- BiRhIrO₆ (bismuth rhodium iridium oxide) (P4₂nm), 193Ir Mössbauer effect: r²SCAN Ir quadrupole splitting -2.45 mm/s, electric field gradient (EFG) Vzz at iridium nuclei -14.7 ×10²¹ V/m², ηQ(Ir) 0.70
- Hf2Pd2Au (Cmcm), 197Au Mössbauer spectrum: r²SCAN Au quadrupole splitting -1.39 mm/s, electric field gradient (EFG) Vzz at gold nuclei -13.1 ×10²¹ V/m², ηQ(Au) 0.07
- ScRu₂IrC (scandium ruthenium iridium carbide) (P4/mmm), 193Ir Mössbauer effect: r²SCAN Ir quadrupole splitting -1.51 mm/s, electric field gradient (EFG) Vzz at iridium nuclei -9.79 ×10²¹ V/m², ηQ(Ir) 0.00
- CoNi₈Ir₂ intermetallic (C2/m), 193Ir Mössbauer effect: r²SCAN Ir quadrupole splitting -0.45 mm/s, electric field gradient (EFG) Vzz at iridium nuclei -2.60 ×10²¹ V/m², ηQ(Ir) 0.92
- CdIr2F12 (C2/c), 193Ir Mössbauer spectrum: r²SCAN Ir quadrupole splitting 5.86 mm/s, electric field gradient (EFG) Vzz at iridium nuclei 36.9 ×10²¹ V/m², ηQ(Ir) 0.42
- MgIrIn intermetallic (Fddd), 193Ir Mössbauer effect: r²SCAN Ir quadrupole splitting -5.17 mm/s, electric field gradient (EFG) Vzz at iridium nuclei -32.7 ×10²¹ V/m², ηQ(Ir) 0.39
- NiIrSb (nickel iridium antimonide) (P4/nmm), 193Ir Mössbauer effect: r²SCAN Ir quadrupole splitting -1.09 mm/s, electric field gradient (EFG) Vzz at iridium nuclei -7.10 ×10²¹ V/m², ηQ(Ir) 0.00
- La2NiAu (P21/m), 197Au Mössbauer spectrum: r²SCAN Au quadrupole splitting 2.67 mm/s, electric field gradient (EFG) Vzz at gold nuclei 24.4 ×10²¹ V/m², ηQ(Au) 0.46